DFT results

| Compound | Case | Functional | Remark | Result |
|---|---|---|---|---|
| amorphous-phase Ga2O3 | metal with a share of the trapped electrons at an O vacancy holding one H (charge -1; with two electrons trapped on metals) | LAK ΔSCF on r²SCAN geometries | not checked against measurements; a learned potential made the glass; some sites aren't minima in HSE06; some sites include a lasting rearrangement of the glass | Ga 2p binding energy shift scatter (1σ, 52 sites where the selected atom is Ga) 0.31 eV |
| amorphous form of HfOF2 | top Hf atom (originally bonded to 6 F) carrying 1 I (the surface has 1 F fewer), cell area 1.39 nm² | r²SCAN+rVV10 | one site of one small amorphous model | Hf Bader charge 2.73 e; displacement of the Hf atom away from the surface 0.05 Å; shortest Hf–surface bond length 2.01 Å; number of remaining Hf–surface bonds 5 |
| clean (110) surface of molybdenum | band of the symmetric N-C stretch of CH3 bonded to N (one mode per cell) at the reacting site before the step NMe2* → NMe* + CH3* (earlier: NMe2 is adsorbed alone), simulation cell of 1.1 nm² | r²SCAN+rVV10 | not checked against measurements | infrared intensity I_⊥ (per cell, field perpendicular to the surface plane) 8.7 km/mol |
| CH3 adsorbed on Ni-terminated δ-Ni2Si(100) (axes b < a < c) precovered with 22.9 Ni per nm² | 1.05 nm² cell | rev-vdW-DF2 | - | total net Bader charge summed over the adsorbate atoms -0.23 e; adsorption-induced work function change -0.19 eV; wavenumber of the stiffest harmonic adsorbate mode 3014 cm^-1 |